DFT results

## Hf₂ZrTiO₈ [P2], under uniaxial strain of -0.8% in the [001] direction
SevenNet-l3i5 (machine-learned potential) results
E_strain: 0.246 meV/atom
uniaxial normal stress (compression negative): -0.713 GPa

## InGaAsSb [Pmm2], under uniaxial strain of +2.4% in the [100] direction
DFT-LDA results
E_strain: 3.694 meV/atom
uniaxial normal stress (compression negative): 1.686 GPa

## LuDyFe₄ [F4̄3m], biaxial ε∥ = +1.2%, (001) plane
MACE-MPA-0 (machine-learned potential) results
E_strain: 2.253 meV/atom
mean in-plane normal stress in the tension-positive convention: 1.877 GPa

## Mg₂SnSiO₆ [R3], +3% equibiaxial strain in (0001), other strain components zero
SevenNet-0 (machine-learned potential) results
E_strain: 24.49 meV/atom
mean in-plane normal stress in the tension-positive convention: 12.00 GPa

## LiOH [P4/nmm], -2% biaxial strain in the (001) plane
PET-OMat-S+D3(BJ) (machine-learned potential) results
E_strain: 2.170 meV/atom
mean in-plane normal stress in the tension-positive convention: -1.950 GPa

## MgCd₅S₃Se₃ [P3m1], -1.5% equibiaxial strain in (0001), other strain components zero
PET-OMAD-S (machine-learned potential) results
E_strain: 4.657 meV/atom
mean in-plane normal stress in the tension-positive convention: -1.968 GPa

## CoPtCu [P3m1], +4.5% equibiaxial strain in (0001), other strain components zero
EAM (force field) results
E_strain: 58.37 meV/atom
mean in-plane normal stress in the tension-positive convention: 15.26 GPa

## SiGe [R-3m], +0.75% biaxial strain in the (0001) plane
Tersoff (force field) results
E_strain: 1.476 meV/atom
mean in-plane normal stress in the tension-positive convention: 1.468 GPa